Calculated properties

* amorphous In-Ga oxide (In:Ga = 2:1), In atom (bonded to 6 O; 3.74 Å from the defect) at interstitial H (charge -1; as H on metal; nearest metals Ga at 1.7 Å, In at 1.9 Å, Ga at 3.0 Å, In at 3.2 Å and In at 3.4 Å): HSE06 on r2SCAN geometries (remark: such values missed their lab check, which had only other elements; a learned potential made the glass; the structure isn't a minimum in HSE06; usually not the lowest form at this charge; the sign means little, as η is near 1) quadrupole coupling C_Q of ¹¹⁵In -240 MHz
* fluorinated monoclinic HfO2(-111), with 18.3 F per nm², surface Hf atom (bonded to 4 F and O, and to O and C of the adsorbate; 0.2 Å below the adsorbate-free surface's top heavy atom) beside intact adsorbed AlMe2(OiPr), coverage 0.76 per nm²: HSE06 ΔSCF on r2SCAN+rVV10 geometries (remark: its lab check passed, but had no case like this; the surface is metastable, as it has a lower form; its calibration, in a metal, may not carry over; a bond of the surface opens; less sure, as electrons probably drifted into a level that the hole pulls down; less sure for a transition metal in a compound) core-level Hf 4f7/2 binding energy (from the vacuum level of the adsorbate-free surface, calibrated to one measured line) 25.15 eV
* gaseous PFBr2, name: dibromofluorophosphine: G0W0@ωB97X-D3(BJ)//ωB97X-D3(BJ) (remark: not checked against measurements) binding energy of occupied level 10 (counted from the highest, with levels of like energy grouped) 20.7 eV, binding energy of occupied level 11 (counted from the highest, with levels of like energy grouped) 24.8 eV, binding energy of occupied level 12 (counted from the highest, with levels of like energy grouped) 25.8 eV, binding energy of occupied level 13 (counted from the highest, with levels of like energy grouped) 38.4 eV
* non-crystalline GeSe, one Ar atom, at one cell's bottleneck, in a ring of 8 Ge and 5 Se atoms, centred 1.97 Å from the nearest atom of the undisturbed glass, closest contact Ar to Se 2.93 Å, at the transition state: r2SCAN+rVV10 (remark: a learned potential made the glass; the top is approximate, as no saddle converged) Bader charge of Ar -0.05 e, largest displacement of an atom of the glass 1.10 Å, strain energy of the glass 0.97 eV